Computed values

According to HSE06, strontium calcium hafnium antimonide (SrCaHf2Sb4) (P2/m) (remark: doubtful: it includes the strain energy of another functional's geometry) has an energy of mixing from CaHfSb2 and SrHfSb2 in the R-3m structure of 5.334 meV/atom.